Computed values

According to r2SCAN meta-GGA, Ca<sub>3</sub>PtO<sub>6</sub> (space group R-3, no. 148) has a one-dimensional rms displacement of Ca atoms at 0 K of 0.047 Å, a one-dimensional rms displacement of Pt atoms at 0 K of 0.027 Å and a one-dimensional rms displacement of O atoms at 0 K of 0.057 Å.

At the r2SCAN meta-GGA level, Mn<sub>3</sub>Ni<sub>2</sub> (space group P4/mmm, no. 123) shows a one-dimensional rms displacement of Mn atoms at 0 K of 0.042 Å and a one-dimensional rms displacement of Ni atoms at 0 K of 0.040 Å.

According to r²SCAN+rVV10, Sr<sub>4</sub>BiNTe (space group I4mm, no. 107) has a one-dimensional rms displacement of Sr atoms at 0 K of 0.046 Å, a one-dimensional rms displacement of Bi atoms at 0 K of 0.036 Å, a one-dimensional rms displacement of N atoms at 0 K of 0.063 Å and a one-dimensional rms displacement of Te atoms at 0 K of 0.042 Å.

At the r2SCAN meta-GGA level, phospham (space group P2/c, no. 13) shows a one-dimensional rms displacement of P atoms at 0 K of 0.039 Å, a one-dimensional rms displacement of N atoms at 0 K of 0.055 Å and a one-dimensional rms displacement of H atoms at 0 K of 0.150 Å.

At the r2SCAN meta-GGA level, K2MgF4 (space group I4/mmm) shows a one-dimensional rms displacement of K atoms at 0 K of 0.058 Å, a one-dimensional rms displacement of Mg atoms at 0 K of 0.049 Å and a one-dimensional rms displacement of F atoms at 0 K of 0.066 Å.

According to r2SCAN meta-GGA, RaAc<sub>2</sub>PtO<sub>5</sub> (space group P4/mbm, no. 127) has a one-dimensional rms displacement of Ra atoms at 0 K of 0.036 Å, a one-dimensional rms displacement of Pt atoms at 0 K of 0.028 Å, a one-dimensional rms displacement of Ac atoms at 0 K of 0.029 Å and a one-dimensional rms displacement of O atoms at 0 K of 0.062 Å.

At the r²SCAN+U+rVV10 level, cesium tetrachlorocobaltate (space group Pnma, no. 62) shows a one-dimensional rms displacement of Cs atoms at 0 K of 0.053 Å, a one-dimensional rms displacement of Co atoms at 0 K of 0.052 Å and a one-dimensional rms displacement of Cl atoms at 0 K of 0.072 Å.

According to r2SCAN meta-GGA, KV<sub>5</sub>Se<sub>8</sub> (space group Cm, no. 8) has a one-dimensional rms displacement of K atoms at 0 K of 0.074 Å, a one-dimensional rms displacement of V atoms at 0 K of 0.046 Å and a one-dimensional rms displacement of Se atoms at 0 K of 0.041 Å.

At the r²SCAN+rVV10 level, ordered Hg<sub>0.25</sub>Zn<sub>0.75</sub>Se (space group Pmn2<sub>1</sub>, no. 31) shows a one-dimensional rms displacement of Hg atoms at 0 K of 0.044 Å, a one-dimensional rms displacement of Zn atoms at 0 K of 0.049 Å and a one-dimensional rms displacement of Se atoms at 0 K of 0.043 Å.

According to r2SCAN meta-GGA, wurtzite-derived cadmium germanium nitride has a one-dimensional rms displacement of Cd atoms at 0 K of 0.037 Å, a one-dimensional rms displacement of Ge atoms at 0 K of 0.033 Å and a one-dimensional rms displacement of N atoms at 0 K of 0.051 Å.

At the r²SCAN+rVV10 level, KNaTe (space group Pnma, no. 62) shows a one-dimensional rms displacement of K atoms at 0 K of 0.068 Å, a one-dimensional rms displacement of Na atoms at 0 K of 0.074 Å and a one-dimensional rms displacement of Te atoms at 0 K of 0.046 Å.

At the r2SCAN meta-GGA level, TiP-type HfAs (space group P63/mmc) shows a one-dimensional rms displacement of Hf atoms at 0 K of 0.031 Å and a one-dimensional rms displacement of As atoms at 0 K of 0.036 Å.

At the r2SCAN meta-GGA level, CdGaAsS (space group R3m) shows a one-dimensional rms displacement of Cd atoms at 0 K of 0.045 Å, a one-dimensional rms displacement of Ga atoms at 0 K of 0.044 Å, a one-dimensional rms displacement of As atoms at 0 K of 0.041 Å and a one-dimensional rms displacement of S atoms at 0 K of 0.051 Å.

At the r2SCAN meta-GGA level, Li2CdSnS4 (space group Pmn21) shows a one-dimensional rms displacement of Li atoms at 0 K of 0.093 Å, a one-dimensional rms displacement of Cd atoms at 0 K of 0.047 Å, a one-dimensional rms displacement of Sn atoms at 0 K of 0.040 Å and a one-dimensional rms displacement of S atoms at 0 K of 0.056 Å.

At the r2SCAN meta-GGA level, HoCuS2 (space group Pnma) shows a one-dimensional rms displacement of Ho atoms at 0 K of 0.035 Å, a one-dimensional rms displacement of Cu atoms at 0 K of 0.055 Å and a one-dimensional rms displacement of S atoms at 0 K of 0.050 Å.

According to r2SCAN meta-GGA, AlB2-type scandium diboride (space group P6/mmm, no. 191) has a one-dimensional rms displacement of Sc atoms at 0 K of 0.038 Å and a one-dimensional rms displacement of B atoms at 0 K of 0.053 Å.

At the r²SCAN+rVV10 level, ordered BaTe<sub>0.2</sub>S<sub>0.8</sub> (space group C2/m, no. 12) shows a one-dimensional rms displacement of Ba atoms at 0 K of 0.040 Å, a one-dimensional rms displacement of Te atoms at 0 K of 0.040 Å and a one-dimensional rms displacement of S atoms at 0 K of 0.058 Å.

According to r²SCAN+rVV10, ordered Hf<sub>0.5</sub>Zr<sub>0.5</sub>S<sub>2</sub> (space group C2/m, no. 12) has a one-dimensional rms displacement of Hf atoms at 0 K of 0.035 Å, a one-dimensional rms displacement of Zr atoms at 0 K of 0.042 Å and a one-dimensional rms displacement of S atoms at 0 K of 0.049 Å.

According to r²SCAN+U, AgMnF4 (space group P21/c, monoclinic) has a one-dimensional rms displacement of Ag atoms at 0 K of 0.054 Å, a one-dimensional rms displacement of Mn atoms at 0 K of 0.042 Å and a one-dimensional rms displacement of F atoms at 0 K of 0.068 Å.

At the r²SCAN+U level, Ba<sub>3</sub>Ta<sub>2</sub>VO<sub>9</sub> (space group P-3m1, no. 164) shows a one-dimensional rms displacement of Ba atoms at 0 K of 0.035 Å, a one-dimensional rms displacement of Ta atoms at 0 K of 0.026 Å, a one-dimensional rms displacement of V atoms at 0 K of 0.037 Å and a one-dimensional rms displacement of O atoms at 0 K of 0.057 Å.

At the r2SCAN meta-GGA level, RbV<sub>5</sub>S<sub>8</sub> (space group Cm, no. 8) shows a one-dimensional rms displacement of Rb atoms at 0 K of 0.051 Å, a one-dimensional rms displacement of V atoms at 0 K of 0.044 Å and a one-dimensional rms displacement of S atoms at 0 K of 0.048 Å.

According to r2SCAN meta-GGA, LiNb<sub>2</sub>O<sub>5</sub> (space group Cmcm, no. 63) has a one-dimensional rms displacement of Li atoms at 0 K of 0.096 Å, a one-dimensional rms displacement of Nb atoms at 0 K of 0.033 Å and a one-dimensional rms displacement of O atoms at 0 K of 0.058 Å.

At the r2SCAN meta-GGA level, Ti6Pd7Al16 (space group Fm-3m) shows a one-dimensional rms displacement of Ti atoms at 0 K of 0.051 Å, a one-dimensional rms displacement of Pd atoms at 0 K of 0.036 Å and a one-dimensional rms displacement of Al atoms at 0 K of 0.050 Å.

According to r2SCAN meta-GGA, fergusonite praseodymium niobate has a one-dimensional rms displacement of Pr atoms at 0 K of 0.032 Å, a one-dimensional rms displacement of Nb atoms at 0 K of 0.034 Å and a one-dimensional rms displacement of O atoms at 0 K of 0.059 Å.